AlHCl* → AlH* + Cl* on Al/Cu-terminated θ-CuAl<sub>2</sub>(101) | optB88-vdW//rev-vdW-DF2 (remark: the same calculation in rev-vdW-DF2 missed its lab check) | E<sub>a</sub> from the adsorbed reactant: 0.40 eV
bare tetragonal SrTiO3(001), TiO2-ended, etch step CH2F2(g) → CH2F (on 1 O and 1 Ti) + F (on 1 Ti) (CH2F2 breaking its C-F bond), 1.21 nm² cell | ωB97M-V//r2SCAN+rVV10 (remark: not checked against measurements) | pre-reaction adsorption energy, negative for a bound state: -0.68 eV | energy of the product relative to the separated reactants: -2.36 eV
isolated W adatom on one Ir layer pseudomorphic with Cu(111) | DFT-PBEsol (remark: not checked against measurements; the adatom is metastable, as it's lower once it enters or rearranges the surface; the adatom is partly embedded, or the surface buckles under it; the added element's arrangement is assumed) | hopping diffusion barrier E<sub>hop</sub> along the lowest-barrier direction: 0.427 eV | exchange diffusion barrier with a surface atom: 0.696 eV
AlTi [P4/mmm], interstitial Br (Br<sub>i</sub>) diffusion | r2SCAN+rVV10 on rescaled r2SCAN geometries (remark: not checked against measurements; run without spin, though r2SCAN would give the crystal moments) | migration barrier for 3D diffusion without ZPE correction: 1.72 eV | ZPE-corrected 3D migration barrier (ZPE from r2SCAN): 1.71 eV
ordered Ga<sub>0.5</sub>Al<sub>0.5</sub>Sb [P-4m2], I<sub>Sb</sub> defect, an ordered alloy | r2SCAN+rVV10 | Bader charge on I for defect charge state q = +2: -0.68 e | Bader charge on I for defect charge state q = 0: -0.73 e
Pd in place of one Si atom in the top plane of the Ru/Si-terminated CsCl-type RuSi(110) surface | r2SCAN+rVV10 on rescaled rev-vdW-DF2 geometries (remark: the same calculation in rev-vdW-DF2 missed its lab check on pure metals) | formation energy of substitutional Pd on the Si site (referenced to the elemental solids): 1.55 eV | E<sub>seg</sub> (vs. equivalent site 4.2 Å deep, negative when this site is preferred): -0.94 eV
HfZrO4 [Pc], Fe on Hf's site, polar orthorhombic phase, Hf and Zr in alternate (001) planes, charge +1, spin 5/2, about C1 symmetry, nucleus: O with 1 Fe at 2.07 Å, 1 Hf at 2.09 Å and 2 Zr at 2.11 to 2.25 Å, 2.07 Å from the atom with the most spin | PBEsol on HSE06 geometries (remark: a lower, rearranged state exists; not a gapped ground state in this method) | ¹⁷O A<sub>iso</sub>: -11.1 MHz | ¹⁷O dipolar hyperfine coupling T (A∥ = a<sub>iso</sub> + 2T): -4.07 MHz | ¹⁷O nuclear quadrupole coupling e²Qq/h: -1.27 MHz | spin-up minus spin-down electron count in the atom's Voronoi cell: 0.137 electrons
interstitial O near the orthorhombic Hf<sub>0.5</sub>Zr<sub>0.5</sub>O<sub>2</sub>(100)/amorphous Al<sub>2</sub>O<sub>3</sub> interface, 4.1 Å into the amorphous Al2O3 from interface 1, bonded to 3 Al at charge 0, bonded to 3 Al at charge -2 | hybrid DFT (HSE06) (remark: one site in one model; its depth differs with its charge) | net spin polarization N↑ − N↓ in charge state -1: 1 μB | shortest bond length of the O atom, to Al, charge state -1: 1.835 Å | IAO charge on the oxygen atom (q = -1): -0.70 e | largest atomic Hirshfeld spin population, on O, charge state -1: 0.47 μB
Si(001)-(2×1) slab with the remaining surface sites passivated by hydrogen, gain peak (mostly the antisymmetric deformation of CH3 bonded to Ge) in the infrared difference spectrum (after less before, reacting groups only, field normal to the surface, 20 cm-1 line width) of the step SiH3CH3(g) → SiH3* + CH3* (at neighbouring atoms of two dimers in one row (bare Ge and bare Ge)), 2.4 nm² cell | r2SCAN+rVV10 (remark: not checked against measurements; the product may have lower forms) | IR intensity gained per cell (single-line equivalent at equal height): 1.7 km/mol
bond cleavage in TaNI<sub>3</sub>* yielding TaNI<sub>2</sub>* + I* on ε-TaN(10-11) terminated by N atoms | RPBE//rev-vdW-DF2 (remark: the saddle has no imaginary mode on a rigid slab; the top lies below the separated reactants or products) | E<sub>a</sub> from the adsorbed reactant: -0.01 eV
amorphous Ga-Zn-O with Ga:Zn = 5:1, Ga atom (bonded to 4 O; 2.40 Å from the defect) at an O vacancy holding two H (charge +2; as one H on metal and a hydroxyl; the missing O was bonded to 3 Ga; nearest metals Ga at 1.8 Å, Ga at 2.0 Å, Ga at 2.2 Å, Ga at 3.1 Å and Zn at 3.6 Å) | DFT (r2SCAN) (remark: not checked against measurements; a learned potential made the glass; without the cell's charged background, about 0.2 eV higher per unit of positive charge; with the core hole its sign may differ) | initial-state Ga 1s core-level shift (CLS) from the mean Ga binding energy in the defect-free film: 0.08 eV | Ga 1s binding energy shift in the initial-state approximation, relative to the same atom without the defect: 0.40 eV
SiH<sub>3</sub> adsorbed on the Si-terminated (111) face of C54-type TiSi<sub>2</sub> after preadsorption of 5.9 I atoms per nm², 1.36 nm² cell | rev-vdW-DF2 (remark: this method missed its lab check on clean surfaces; the surface itself rearranges; the layer has a lower arrangement that the search missed) | energy of formation from SiH<sub>4</sub>(g) and H<sub>2</sub>(g): -0.40 eV | coverage-induced change in adsorption energy from the clean surface (positive if weaker): 0.00 eV
clean Rh(111) surface, band of the skeletal bend at N bonded to two C and two Rh (mixed with the symmetric Rh-N stretch of N bonded to two C and two Rh; rock of CH3 bonded to N; the higher in wavenumber of 2 such; one mode per cell) at the reacting site before the step NMe2* + H* → HNMe2 (earlier: HNMe2 dissociates at a bond to H), 1.0 nm² cell | DFT-PBEsol (remark: such values missed their lab check in r2SCAN+rVV10) | harmonic frequency: 507 cm^-1
ZnO (P63mc) with Sr on 1.39% of the Zn sites (5.9×10²⁰ cm⁻³), periodic array of neutral dopants, at the undoped r2SCAN lattice, no spin-orbit coupling | DFT (r2SCAN) (remark: the same calculation in HSE06 missed its lab check) | calculated doping-induced band gap change between the host-like band edges: 0.039 eV
bare monoclinic HfO2(-111), surface Hf atom (bonded to 6 O, and to Co of the adsorbate; 1.1 Å below the adsorbate-free surface's top heavy atom) beside intact adsorbed CoCp(CO)2, coverage 0.76 per nm² | r2SCAN on r2SCAN+rVV10 geometries | Hf Bader charge (ground state): 2.61 e
single Ir impurity atom in densified SiO<sub>2</sub> glass, charge +3, Fermi level at mid-gap, mean over cells' lowest sites | DD-PBE0 on r2SCAN geometries (remark: not checked against measurements; the glass is a bond-switching model) | formation energy with μ_Ir set to the energy of an isolated Ir atom: 2.57 eV
F-covered Ge(110) with one adatom bound to each topmost Ge, etch step (*Ge)GeF3 + *Ge-F → *Ge + *Ge + GeF4(g) (GeF4 leaving, with a neighbour's F; once the site has reacted with 2 F2), 1.36 nm² cell | transition-state theory on HSE06-D3(BJ)//r2SCAN+rVV10 with a ωB97M-V cluster correction (remark: r2SCAN+rVV10 missed its lab check on barriers) | decadic logarithm of the rate coefficient in s⁻¹ for passage over the barrier at 25 °C: -6.0 | decadic logarithm of the rate coefficient in s⁻¹ for passage over the barrier at 250 °C: 2.1 | decadic logarithm of the rate coefficient in s⁻¹ for passage over the barrier at 600 °C: 6.4
amorphous Ga2O3, O atom (bonded to 3 Ga; 3.12 Å from the defect) at interstitial H (charge +1; as a hydroxyl; nearest metals Ga at 2.3 Å, Ga at 2.3 Å, Ga at 2.5 Å, Ga at 2.5 Å and Ga at 3.1 Å) | HSE06 on r2SCAN geometries (remark: such values missed their lab check; a learned potential made the glass) | C_Q(¹⁷O): 4.42 MHz
zinc-blende Si<sub>0.5</sub>Ge<sub>0.5</sub>, Ag<sub>Si</sub> defect, an ordered alloy, charge -1, spin 1, about C3v symmetry, nucleus: Si with 4 Ge at 2.40 Å, 7.84 Å from the atom with the most spin, mean of 6 alike | r2SCAN on HSE06 geometries (remark: the ground state is unsure) | spin-up minus spin-down electron count in the atom's Voronoi cell: 0.019 electrons
SiO<sub>2</sub>(101) (α-cristobalite, 4.9 single silanols/nm²), band of the antisymmetric deformation of CH3 bonded to N (11 modes per cell) at the reacting site after the step Mg-O-H* + Hf(NMe2)4 → Mg-O-Hf(NMe2)3* + HNMe2 (earlier: MgCp2 binds at O-H and loses Cp as CpH, then H2O replaces the grafted group's Cp with OH, releasing CpH), 1.6 nm² cell | DFT-PBEsol (remark: not checked against measurements; the product may have lower forms) | out-of-plane IR intensity per cell: 31 km/mol
TeO<sub>2</sub> (amorphous), reaction Te-O + NH3 → Te-NH2 + H-O of one molecule with one Te-O bond, at one 1.84 Å bond picked for a low transition state, with the attacked Te bonded to 4 O, and the leaving O to 1 Te | transition-state theory on r2SCAN+rVV10 (remark: not checked against measurements; a learned potential made the glass; the attacked bond doesn't fully break; no tunnelling or back reaction) | log10 of the pre-exponential factor in s⁻¹ at 900 °C, including the zero-point contribution: 13.5
cubic diamond (C), Hg<sub>C</sub> defect, charge -1, spin 1/2, about C3v symmetry, nucleus: Hg with 4 C at 1.92 to 1.96 Å, part of the defect, 1.96 Å from the atom with the most spin | PBEsol on HSE06 geometries (remark: a mean over unlike nuclei or directions) | spin-up minus spin-down electron count in the atom's Voronoi cell: 0.157 electrons
gas-phase ion-pair formation e⁻ + Mo(NtBu)Br → MoBr⁻ + NtBu⁺ (rearranged) + e⁻ | CCSD(T)//ωB97X-D3(BJ) (remark: not checked against measurements; some of this molecule's thresholds have a large triples correction) | 0 K thermochemical limit for the reaction: 9.72 eV
electron-impact ion-pair formation from gas-phase SnF<sub>4</sub>(CO) producing SnF<sub>4</sub>⁻ and CO⁺ | CCSD(T)//ωB97X-D3(BJ) (remark: not checked against measurements) | 0 K thermochemical limit for the reaction: 11.90 eV
ZrSi2 [Cmcm], Ta on Si's site, the lowest of the inequivalent sites, rich limits set by the pure elements or spontaneous vacancies, ignoring other compounds | PBEsol on r2SCAN geometries (remark: not checked against measurements) | solution energy of Ta under Zr-rich conditions, relative to bulk Ta: 0.73 eV | solution energy of Ta under Si-rich conditions, relative to bulk Ta: 1.87 eV
gas-phase protolysis Ni(CH2CHCH2)Cp + PH3 → Ni(CH2CHCH2)(PH2) + CpH | transition-state theory with Eckart tunneling on PBE0-D3(BJ)//ωB97X-D3(BJ) (remark: the same calculation in ωB97M-V missed its lab check on rates) | log10 of the bimolecular rate constant in cm³/(molecule·s) at 100 °C (high-pressure limit): -24.9 | log10 of the bimolecular rate constant in cm³/(molecule·s) at 200 °C (high-pressure limit): -21.8 | log10 of the bimolecular rate constant in cm³/(molecule·s) at 300 °C (high-pressure limit): -20.3 | log10 of the bimolecular rate constant in cm³/(molecule·s) at 400 °C (high-pressure limit): -19.2
an N dangling bond (backed by three Ga) with added H near the interface of HfO2 on GaN(0001), 1.3 Å into the GaN from interface 2, the N face, (000-1), of GaN against HfO2 | HISS (remark: one site in one model; a lower structure may be missing; not checked against measurements) | passivation energy referenced to molecular H<sub>2</sub> (negative = exothermic, E<sub>F</sub> at mid-gap of GaN): -1.98 eV
HfN [Fm-3m], Ir migration by the vacancy mechanism, on N's site, paired with a vacancy of N, rich limits set by the pure elements or spontaneous vacancies, ignoring other compounds | optB86b-vdW on r2SCAN geometries (remark: the same calculation in r2SCAN missed its lab check; diffusion in real samples may be far faster) | activation energy of diffusion with equilibrium vacancies, Hf-rich: 3.28 eV | activation energy of diffusion with equilibrium vacancies, N-rich: 4.94 eV
interstitial H near the interface of Si3N4 on Si(111), 2.4 Å into the Si from interface 2, bonded to 1 Si at charge +1, bonded to 1 Si at charge -1 | HISS (remark: one site in one model; a metastable level in HSE06; the same calculation in HSE06 missed its lab check) | (0/-1) charge transition level above the Si VBM: 1.37 eV
sphalerite ZnSe, Va<sub>Zn</sub> defect, net spin 1 μB at charge +1 and 0 μB at charge 0 | hybrid DFT (HSE06) (remark: the same atoms are lower as another defect; such energies were too low in their lab check) | vertical PL energy, conduction band electron captured by the defect at q = +1: 2.04 eV | E<sub>abs</sub> for hole photoemission to the valence band from q = +1 (vertical): 0.38 eV
AlN(0001), with NH2 on three in four of the top Al atoms and NH3 on the rest, Cl atom (in ClF, which has no bond to the surface; bonded to F; accepting 2 H bonds from N) of reacted ClF3 (split into ClF2 (with no bond to the surface) and F (on H)), coverage 1.00 per nm² | r2SCAN on r2SCAN+rVV10 geometries (remark: the slab has an unscreened polarization field; other products may be lower) | Cl Bader charge (ground state): 0.30 e
reaction of InF<sub>3</sub> with H<sub>2</sub>O<sub>2</sub> to form In(OOH)F<sub>2</sub> and HF in the gas phase | collision-limit rate theory on r2SCAN-D4//ωB97X-D3(BJ) (remark: the same calculation in ωB97M-V missed its lab check on rates; no saddle was found, and the real rate may be far lower) | upper limit to log₁₀ k at 100 °C (high-pressure limit, k in cm³ molecule⁻¹ s⁻¹): -12.3 | upper limit to log₁₀ k at 200 °C (high-pressure limit, k in cm³ molecule⁻¹ s⁻¹): -11.7 | upper limit to log₁₀ k at 300 °C (high-pressure limit, k in cm³ molecule⁻¹ s⁻¹): -11.2 | upper limit to log₁₀ k at 400 °C (high-pressure limit, k in cm³ molecule⁻¹ s⁻¹): -10.9